Computed values

crystal & symmetry & functional & bulk modulus [GPa] \\
\hline
cubic Nb₃Al₂N & P4₁32 & r²SCAN & 208 \\
rhombohedral V₃C₂ & R3̄m & r²SCAN & 253 \\
monoclinic HfNb₅C₆ & C2/m & r²SCAN & 301 \\
hexagonal GaAlTe₂ & P6̄m2 & r²SCAN & 18 \\
orthorhombic Rb₂Se₃ & Cmc2₁ & r²SCAN+rVV10 & 18 \\
rock-salt dysprosium bismuthide & - & r²SCAN & 60 \\
hexagonal MgNb₂N₃ & P6₃/mcm & r²SCAN & 277 \\
trigonal CdZn₃O₄ & P3m1 & r²SCAN & 134 \\
Ca5GeSi2 & I4/mcm & r²SCAN & 43 \\
hexagonal Y₉Mg₄Co & P6₃/mmc & r²SCAN & 45 \\
hexagonal TbMn₆Sn₄Ge₂ & P6/mmm & r²SCAN & 66 \\
Hg3Te2S & Imm2 & r²SCAN+rVV10 & 48 \\